First-principles data

Within transition-state theory on rev-vdW-DF2//r2SCAN+rVV10, bis(ethylcyclopentadienyl)ruthenium adsorbed on W(110) (clean surface) (surface cell area 1.13 nm²) (remark: this method missed its lab check on desorption; crowded by its periodic images; the adsorbed molecule has a nearly broken bond) is found to have an Ea(molecular desorption, 250 °C) in the Arrhenius rate law of 3.99 eV, a lg(k_des/s⁻¹), molecular desorption, T = 150 °C of -28.6, a lg(k_des/s⁻¹), molecular desorption, T = 250 °C of -19.5, a lg(k_des/s⁻¹), molecular desorption, T = 350 °C of -13.4 and a lg(k_des/s⁻¹), molecular desorption, T = 450 °C of -9.0.

HfCl4 adsorbed on a full inhibitor layer of trimethoxy(phenyl)silane (bound by SiPh(OMe)3 + H* → SiC8H11O2* + CH4O; 2.1 per nm²), less one molecule per cell, on a-SiO₂ with a surface OH coverage of 4.1 per nm² (surface cell area 1.45 nm²) was studied in transition-state theory on r2SCAN+rVV10 (remark: not checked against measurements; one patch of a glass that a learned potential made; the reference layer relaxed to a lower form; the slab has a lower form; with estimated vibrations), where its Ea(molecular desorption, 250 °C) in the Arrhenius rate law equals 1.34 eV, its log10 of the attempt frequency for molecular desorption in s⁻¹ at 250 °C equals 17.6, its lg(k_des/s⁻¹), molecular desorption, T = 150 °C equals 1.6, its lg(k_des/s⁻¹), molecular desorption, T = 250 °C equals 4.7 and its lg(k_des/s⁻¹), molecular desorption, T = 350 °C equals 6.7.

Within transition-state theory on optB88-vdW//r2SCAN+rVV10, bis(tert-butylimido)bis(dimethylamido)molybdenum adsorbed on Pt(111) (clean surface) (surface cell area 1.07 nm²) (remark: not checked against measurements; its electronic state is in doubt) is found to have an Ea(molecular desorption, 250 °C) in the Arrhenius rate law of 3.04 eV, a lg(k_des/s⁻¹), molecular desorption, T = 150 °C of -11.9, a lg(k_des/s⁻¹), molecular desorption, T = 250 °C of -5.0, a lg(k_des/s⁻¹), molecular desorption, T = 350 °C of -0.3 and a lg(k_des/s⁻¹), molecular desorption, T = 450 °C of 3.1.

Within transition-state theory on optB88-vdW//r2SCAN+rVV10, (cyclopentadienyl)tris(dimethylamido)hafnium adsorbed on a full inhibitor layer of 1,2,4-triazole (bound by triazole → C2H3N3*; 3.8 per nm²) on Ru(0001) (clean surface) (surface cell area 1.57 nm²) (remark: not checked against measurements; with estimated vibrations) is found to have an Ea(molecular desorption, 250 °C) in the Arrhenius rate law of 0.98 eV, a lg(k_des/s⁻¹), molecular desorption, T = 150 °C of 7.4, a lg(k_des/s⁻¹), molecular desorption, T = 250 °C of 9.7 and a lg(k_des/s⁻¹), molecular desorption, T = 350 °C of 11.2.

Within transition-state theory on r2SCAN+rVV10, acetic acid adsorbed on native oxide of Co metal (wurtzite CoO(0001) model, 5.7 bridging OH groups per nm²) (surface cell area 1.40 nm²) (remark: not checked against measurements) is found to have an Ea(molecular desorption, 250 °C) in the Arrhenius rate law of 0.76 eV, a log10 of the attempt frequency for molecular desorption in s⁻¹ at 250 °C of 17.3, a lg(k_des/s⁻¹), molecular desorption, T = 150 °C of 8.3, a lg(k_des/s⁻¹), molecular desorption, T = 250 °C of 10.1, a lg(k_des/s⁻¹), molecular desorption, T = 350 °C of 11.2 and a lg(k_des/s⁻¹), molecular desorption, T = 450 °C of 12.0.

(dimethylamino)trimethylsilane adsorbed on bare WC(0001), ending in W (surface cell area 0.88 nm²) was studied in transition-state theory on optB88-vdW//r2SCAN+rVV10 (remark: not checked against measurements; a lower, reacted state exists), where its Ea(molecular desorption, 250 °C) in the Arrhenius rate law equals 1.14 eV, its lg(k_des/s⁻¹), molecular desorption, T = 150 °C equals 5.6, its lg(k_des/s⁻¹), molecular desorption, T = 250 °C equals 8.2, its lg(k_des/s⁻¹), molecular desorption, T = 350 °C equals 10.0 and its lg(k_des/s⁻¹), molecular desorption, T = 450 °C equals 11.2.

MoO2Cl2 adsorbed on a full inhibitor layer of acetylacetone (enol) (bound by Hacac + NH2* → C5H7O2* + NH3; 3.4 per nm²), less one molecule per cell, on amorphous Si3N4 with 4.3 NH2 and 4.3 NH per nm² (1.16 nm² cell) was studied in transition-state theory on optB88-vdW//r2SCAN+rVV10 (remark: not checked against measurements; one patch of a glass that a learned potential made; the slab has a lower form; with estimated vibrations), where its Ea(molecular desorption, 400 °C) in the Arrhenius rate law equals 1.05 eV, its lg(k_des/s⁻¹), molecular desorption, T = 250 °C equals 8.3, its lg(k_des/s⁻¹), molecular desorption, T = 400 °C equals 10.6 and its lg(k_des/s⁻¹), molecular desorption, T = 550 °C equals 12.0.

Tricarbonyl(trimethylenemethane)ruthenium adsorbed on a full inhibitor layer of acetic acid (bound by AcOH + OH* → C2H3O2* + H2O; 3.4 per nm²), less one molecule per cell, on native oxide of tungsten, modeled as amorphous WO₃ with 4.1 OH per nm² (surface cell area 1.46 nm²) was studied in transition-state theory on r2SCAN+rVV10 (remark: not checked against measurements; one patch of a glass that a learned potential made; with estimated vibrations), where its Ea(molecular desorption, 250 °C) in the Arrhenius rate law equals 0.67 eV, its log10 of the attempt frequency for molecular desorption in s⁻¹ at 250 °C equals 17.6, its lg(k_des/s⁻¹), molecular desorption, T = 150 °C equals 9.6, its lg(k_des/s⁻¹), molecular desorption, T = 250 °C equals 11.1 and its lg(k_des/s⁻¹), molecular desorption, T = 350 °C equals 12.1.

Within transition-state theory on rev-vdW-DF2//r2SCAN+rVV10, benzaldehyde adsorbed on clean TiN (100) facet (surface cell area 1.16 nm²) (remark: not checked against measurements) is found to have an Ea(molecular desorption, 250 °C) in the Arrhenius rate law of 1.84 eV, a lg(k_des/s⁻¹), molecular desorption, T = 150 °C of -2.8, a lg(k_des/s⁻¹), molecular desorption, T = 250 °C of 1.4, a lg(k_des/s⁻¹), molecular desorption, T = 350 °C of 4.2 and a lg(k_des/s⁻¹), molecular desorption, T = 450 °C of 6.3.

Within transition-state theory on optB88-vdW//r2SCAN+rVV10, tetrakis(dimethylamido)hafnium adsorbed on a full inhibitor layer of bis(dimethylamino)dimethylsilane (bound by SiMe2(NMe2)2 + H* → SiC4H12N* + C2H7N; 1.8 per nm²), less one molecule per cell, on a-Al₂O₃ with a surface OH coverage of 7.2 per nm² (surface cell area 1.11 nm²) (remark: not checked against measurements; crowded by its periodic images; one patch of a glass that a learned potential made; the slab has a lower form; with estimated vibrations) is found to have an Ea(molecular desorption, 250 °C) in the Arrhenius rate law of 1.59 eV, a lg(k_des/s⁻¹), molecular desorption, T = 150 °C of 3.3, a lg(k_des/s⁻¹), molecular desorption, T = 250 °C of 6.9 and a lg(k_des/s⁻¹), molecular desorption, T = 350 °C of 9.4.

Tetrakis(tert-butoxo)hafnium adsorbed on a full inhibitor layer of butylphosphonic acid (bound by BuPO3H2 + OH* → PC4H10O3* + H2O; 3.3 per nm²), less one molecule per cell, on a-HfO₂ with a surface OH coverage of 6.7 per nm² (surface cell area 1.19 nm²) was studied in transition-state theory on optB88-vdW//r2SCAN+rVV10 (remark: not checked against measurements; crowded by its periodic images; one patch of a glass that a learned potential made; with estimated vibrations), where its Ea(molecular desorption, 250 °C) in the Arrhenius rate law equals 1.58 eV, its lg(k_des/s⁻¹), molecular desorption, T = 150 °C equals 2.0, its lg(k_des/s⁻¹), molecular desorption, T = 250 °C equals 5.6 and its lg(k_des/s⁻¹), molecular desorption, T = 350 °C equals 8.0.

Bis(cyclopentadienyl)ruthenium adsorbed on a full inhibitor layer of ethanol (bound by EtOH → C2H5O* + ½ H2; 4.7 per nm²) on Cu(111) (clean surface) (surface cell area 1.48 nm²) was studied in transition-state theory on r2SCAN+rVV10 (remark: not checked against measurements; the inhibitors move aside, over an unknown barrier; with estimated vibrations), where its Ea(molecular desorption, 250 °C) in the Arrhenius rate law equals 0.44 eV, its log10 of the attempt frequency for molecular desorption in s⁻¹ at 250 °C equals 16.3, its lg(k_des/s⁻¹), molecular desorption, T = 150 °C equals 11.1, its lg(k_des/s⁻¹), molecular desorption, T = 250 °C equals 12.1 and its lg(k_des/s⁻¹), molecular desorption, T = 350 °C equals 12.7.